MACE-MPA-0 (machine-learned potential) run on titanium monosilicide (Cmmm), biaxial ε∥ = +1%, (010) plane (remark: without LO-TO splitting) finished: highest optical phonon frequency at Γ = 362 cm⁻¹
DFT-PBEsol run on ordered In0.5Ga0.5As (P3m1) (remark: without LO-TO splitting) finished: highest optical phonon frequency at Γ = 243 cm⁻¹